1. RhInF6 (R-3): HSE06 bulk elastic modulus 30 GPa
2. ScCsC2S6 (R-3): PET-OMat-S (machine-learned potential) bulk elastic modulus 21 GPa